{"compound": "SrRuO3", "space_group": "Cmcm", "method": "r²SCAN", "abs(C_Q) for Ru [MHz]": 139, "highest-frequency Ru NQR line [MHz]": 41.7}
{"compound": "La3Au2Sn4", "space_group": "C2/m", "method": "r²SCAN", "single-crystal elastic constant C44 [GPa]": 52.6, "single-crystal elastic constant C55 [GPa]": 33.6, "single-crystal elastic constant C66 [GPa]": 25.8, "single-crystal elastic constant C15 [GPa]": -23.7, "single-crystal elastic constant C25 [GPa]": -3.5, "single-crystal elastic constant C35 [GPa]": -10.3}
{"compound": "RbWOBr4", "space_group": "C2/m", "method": "r2SCAN+U+rVV10", "b-axis electron effective mass [mₑ]": 0.91, "electron effective mass along [100] [mₑ]": 7.5}
{"compound": "CaUSbO2", "space_group": "I4mm", "method": "HSE", "computed band gap [eV]": 0.00}
{"compound": "La2Pd3AgSn4", "space_group": "P-4m2", "method": "r²SCAN", "computed electronic band gap E_g with SOC included [eV]": 0.00}
{"compound": "C16H10AgClN2O4", "space_group": "Pc", "method": "r2SCAN+rVV10", "energy separation between the two highest valence bands [eV]": 0.00}
{"compound": "NaTl4I5", "space_group": "Immm", "method": "r2SCAN+rVV10", "distance between the nearest sodium and iodine atoms [angstrom]": 3.22, "distance between the nearest thallium and iodine atoms [angstrom]": 3.43}
{"compound": "SrLaPdAg", "space_group": "Amm2", "method": "r²SCAN", "interband contribution to ε_2 at 3 eV": 7.9, "interband contribution to ε_2 at 5 eV": 3.9}
{"compound": "Ca8Mg2Ir", "space_group": "C2/m", "method": "r²SCAN", "single-crystal elastic constant C44 [GPa]": 9.4, "single-crystal elastic constant C55 [GPa]": 12.1, "single-crystal elastic constant C66 [GPa]": 13.4, "single-crystal elastic constant C15 [GPa]": -2.6, "single-crystal elastic constant C25 [GPa]": 3.6, "single-crystal elastic constant C35 [GPa]": -2.3}
{"compound": "Mn4Zn5", "space_group": "I4/mmm", "method": "r²SCAN", "occupation n_3d per Mn atom": 5.7, "Mn 3d-band center vs. E_F (occupied states) [eV]": -3.32, "occupation n_3d per Zn atom": 10, "Zn 3d-band center vs. E_F (occupied states) [eV]": -7.71}
{"compound": "RbCdP", "space_group": "P63/mmc", "method": "r2SCAN+rVV10", "occupation n_4p per Rb atom": 6.0, "centre of gravity of the occupied Rb 4p states with respect to the top of the valence band [eV]": -11.81, "occupation n_4d per Cd atom": 10, "centre of gravity of the occupied Cd 4d states with respect to the top of the valence band [eV]": -8.74, "occupation n_3p per P atom": 4.7, "centre of gravity of the occupied P 3p states with respect to the top of the valence band [eV]": -1.79}
{"compound": "SrNi2(PO4)2·2H2O", "space_group": "C2/m", "method": "r2SCAN+U", "hole effective mass along the b axis [mₑ]": 3.1, "hole effective mass along a direction 14° from [10−1] [mₑ]": 4.5, "hole effective mass along a direction 2° from [101] [mₑ]": 8.7}
{"compound": "C8H12Cl2N2O2", "space_group": "P-1", "method": "r2SCAN+rVV10", "mean Bader basin volume V_Bader of C [Å^3]": 7.4, "mean Bader basin volume V_Bader of H [Å^3]": 5.9, "mean Bader basin volume V_Bader of O [Å^3]": 17.1, "mean Bader basin volume V_Bader of N [Å^3]": 11.3, "mean Bader basin volume V_Bader of Cl [Å^3]": 29.8}
{"compound": "EuHg3", "space_group": "P63/mmc", "method": "r²SCAN", "bare intraband plasma frequency ħω_p [eV]": 4.45, "minimum unscreened ħω_p over polarizations [eV]": 4.27, "lowest plasmon energy ħω_pl [eV]": 6.69, "plasmonic quality factor −ε_1/ε_2 at 633 nm": 0.54, "solar absorptance of an opaque sample [%]": 31, "visible light transmission (VLT) through a 10 nm film [%]": 32}
{"compound": "Tb(SO4)F·H2O", "space_group": "P21/c", "method": "r²SCAN", "EFG V_zz (S) [×10²¹ V/m²]": -0.60, "sulfur electric field gradient (EFG) asymmetry parameter": 0.99, "abs(C_Q) for S [MHz]": 1.01, "highest-frequency S NQR line [MHz]": 0.584, "EFG V_zz (F) [×10²¹ V/m²]": 4.26, "fluorine electric field gradient (EFG) asymmetry parameter": 0.69}
{"compound": "Ag6Al", "space_group": "R-3", "method": "r²SCAN", "mean Bader basin volume V_Bader of Ag [Å^3]": 17.8, "mean Bader basin volume V_Bader of Al [Å^3]": 12.1}